compound  case  method  remark  result
the reaction SiHCl3* → SiHCl2* + Cl* on Si-terminated PtSi(011) (axes b < a < c) precovered with 6.3 Cl per nm²  1.58 nm² cell  harmonic transition-state theory on optB88-vdW//rev-vdW-DF2  the same calculation in rev-vdW-DF2 missed its lab check on clean surfaces' barriers; the layer rearranges into a higher form than its reference, and a lower one may exist; the barrier may be too high, as the path starts above the reactants' lowest state; the surface itself rearranges  log10 of the site-normalized backward rate constant in s⁻¹ at unit coverages, 300 °C -0.4
gas-phase ligand exchange via proton transfer RuF5 + (CH3)2NNH2 → Ru(CH3N(CH3)NH)F4 + HF  -  PW6B95-D3(BJ)//ωB97X-D3(BJ)  the same calculation in ωB97M-V missed its lab check on activation energies  activation enthalpy at 298 K relative to the separated reactants on the doublet surface -156.9 kJ/mol
fluorinated (001)-oriented m-HfO$_2$ slab with 7.6 bridge-bonded F atoms per nm²  surface Hf atom (bonded to 4 O and 2 F, and to O of the adsorbate; 1.0 Å below the adsorbate-free surface's top heavy atom) beside intact adsorbed H2O2, adsorbed at a surface density of 0.95 × 10¹⁴ per cm²  r2SCAN+rVV10  one of several forms of this termination; the surface is metastable, as it has a lower form  shortest Hf–O bond length 1.94 Å; longest Hf–O bond 2.24 Å; shortest Hf–F bond length 2.09 Å; longest Hf–F bond 2.15 Å; hafnium–oxygen bond distance to the adsorbate 2.35 Å
reaction Rh(EtCp)(CO)2* → Rh(CO)2* + (EtCp)* on Rh(111)  -  harmonic transition-state theory on r2SCAN+rVV10//rev-vdW-DF2  the same calculation in rev-vdW-DF2 missed its lab check on barriers; a ligand is bound by another atom than usual; it probably has a faster way to split; DFT didn't follow the whole path; the slab's lower magnetic state isn't used  log10 of the site-normalized backward rate constant in s⁻¹ at unit coverages, 300 °C 3.5
bare W(110)  W atom (in Cl3W; bonded to 3 Cl, and to 4 W of the surface) of the adsorbed product of the step WCl4* → WCl3* + Cl* (earlier: WCl5 dissociates at its bond to Cl), coverage 0.88 per nm²  PBEsol ΔSCF on r2SCAN+rVV10 geometries  not checked against measurements; the product may have lower forms; less sure for a transition metal in a compound  E$_B$(W 4f7/2) + Φ(adsorbate-free surface) − E$_B$(W 4f7/2 of W bonded to 6 F in gas-phase WF$_6$) -8.93 eV
gas-phase reaction Al(CH3)3 + Si(OH)3(Si(OH)3) → Al(Si(OH)3)(CH3)2 + Si(OH)3(CH3)  second reactant: a molecular model of an oxygen vacancy, which is an Si-Si bond; surface modeled: silica  ωB97X-D3(BJ)  another of the model's groups binds in the highest saddle, which may lie too low  zero-point part of the activation enthalpy with respect to the separated reactants in step 2 of the 2-step singlet mechanism 12.0 kJ/mol
amorphous In-Ga-Zn oxide (In:Ga:Zn = 2:3:1)  O atom (neighbours Ga at 1.81 Å (which has 4 O), Ga at 1.87 Å (4 O), Zn at 1.92 Å (4 O); 2.65 Å from the defect) at an O vacancy (charge 0; the missing O was bonded to 1 In, 2 Ga and 1 Zn; nearest metals In at 1.6 Å, Ga at 1.7 Å, Ga at 2.3 Å, Zn at 2.8 Å and Ga at 3.4 Å), 1 eV broadening, energy scale calibrated to ZnO's measured peak  LAK with a full core hole on r2SCAN geometries  not checked against measurements; a learned potential made the glass  O K-edge XAS peak cross-section (1st of 4 peaks) 1.00 Mb; O K-edge absorption cross section at the 2nd of 4 peaks 1.01 Mb; photoabsorption cross-section σ at the 3rd of 4 O K-edge peaks 0.68 Mb; O K-edge NEXAFS peak height (absolute cross section, 4th of 4 peaks) 0.42 Mb
bare (0001)-oriented cobalt surface  C atom (bonded to H, 2 C and Mg; one of 3 alike) of intact adsorbed MgCp2, adsorbed at a surface density of 1.19 × 10¹⁴ per cm²  RPBE ΔSCF on r2SCAN+rVV10 geometries  its lab check passed, but had no case like this; partly dissociated, with a bond stretched by over 18%; at best metastable, as a reacted form is lower  binding energy of the C 1s photoemission line (zero at the Fermi level, calibrated using one measured line) 284.33 eV